Crystal	Space group	System	Method	Remark	Result	observed
plutonium trichloride (PuCl₃)	P6₃/m	under biaxial strain of +4.5% in the (0001) plane	PET-OMat-S (machine-learned potential)	-	E(ε) − E(0) 8.848 meV/atom; avg. in-plane stress (+ = tension) 0.914 GPa	-
MgGeAs2	I-42d	-	OFR2	-	formation energy per atom -0.29 eV atom⁻¹	-
RbKMg₂Sb₂	P4mm	-	r2SCAN+D3(BJ)	-	formation energy per atom -0.74 eV atom⁻¹	-
aluminum monoselenide (AlSe)	R-3m	-	r2SCAN+D3(BJ)	without LO-TO splitting	highest-frequency Γ mode without LO–TO splitting 466 cm-1	-
InPSnS	R3m	-	AM05	doubtful: it includes the strain energy of another functional's geometry	formation energy per atom -0.13 eV atom⁻¹	-
Cd6SSe5	P3m1	-	PBEsol	-	lowest zone-center optical phonon frequency (negative if imaginary) 21.61 cm-1; directionally averaged lattice thermal conductivity κL at room temperature 6.113 W/m-K; κL perpendicular to c at room temperature 6.399 W/m-K; average κL at room temperature (isotopically pure) 6.245 W/m-K	-
Mg₃Zr₂	R-3m	-	EAM (force field)	-	lowest zone-center optical phonon frequency (negative if imaginary) 58.76 cm-1	-
Mg3NBi	Pm-3m	-	PBEsol	without LO-TO splitting	highest-frequency Γ mode without LO–TO splitting 411 cm-1	-
Al₈NP₇	P-4m2	at 1.5 GPa	PBEsol	-	lowest zone-center optical phonon frequency (negative if imaginary) 116.7 cm-1; directionally averaged lattice thermal conductivity κL at room temperature 40.70 W/m-K; κL perpendicular to c at room temperature 41.40 W/m-K; lattice thermal conductivity parallel to c (300 K) 39.30 W/m-K; average κL at room temperature (isotopically pure) 40.70 W/m-K	-
MgCdSnS₃	P3m1	-	r2SCAN+D3(BJ)	-	mh* (harmonic average over directions) 0.563 mₑ	-
HgZn₄Te₅	P3m1	-	PBEsol	-	formation energy per atom -0.33 eV atom⁻¹	-
In₄NAs₂Bi	R3m	-	HSE06	-	formation energy per atom 0.08 eV atom⁻¹	-
A15 V₃Ge	Pm-3n	uniaxially strained by -1.5% along [001]	HSE06	without LO-TO splitting	highest-frequency Γ mode without LO–TO splitting 299 cm-1	-
TaNiSi	F-43m	+2% (001) biaxial strain, out-of-plane dimension fixed	r²SCAN	without LO-TO splitting	highest-frequency Γ mode without LO–TO splitting 294 cm-1	-
lead diselenide (PbSe₂)	I4/mcm	uniaxially strained by -1.5% along [100]	optB88-vdW	without LO-TO splitting	highest-frequency Γ mode without LO–TO splitting 246 cm-1	-
ZnGeP2	Pna21	-	PBEsol	doubtful	average high-frequency dielectric constant 11.76; directionally averaged long-wavelength refractive index 3.429	ZnGeP2 (chalcopyrite, I-42d): electronic permittivity 10.07, refractive index 3.09
Rb2Cd2H4ClF	I4/mmm	on the lattice of Rb2Mg2H4ClF	rVV10	-	calculated Eg 0.00 eV	-
V₅NbC₂N₄	Amm2	constrained to the Ta₅NbC₂N₄ lattice	HSEsol	-	N(E) within ~0.4 eV of EF 0.267 states/eV per atom	-
Mg₂SeI₂	P-3m1	-	r2SCAN+D3(BJ)	-	formation energy per atom -1.45 eV atom⁻¹	-
La₂ScAlO₆	P-6m2	-	PBEsol	-	electron effective mass m* 0.57 mₑ	-
RbAuC₂	P4/mmm	uniaxially strained by -1.5% along [001]	vdW-DF-cx	-	E(ε) − E(0) 7.575 meV/atom; longitudinal stress in uniaxial tension (+) or compression (−) -6.384 GPa	-
GaAl3SeTe5	Pm	-	r2SCAN+rVV10	-	V/N 29.1 Å^3/atom	-
Pb₇Si₃	R3m	-	HISS	-	calculated Eg 0.00 eV	-
AuCuIn₂Te₄	I-42m	-	PET-OMat-S (machine-learned potential)	-	C44 23.16 GPa; Poisson's ratio (Voigt–Reuss–Hill average) 0.330; vL (polycrystal) 3.164 km/s; polycrystalline transverse sound velocity 1.594 km/s; Debye temperature from elastic wave velocities 166.3 K	-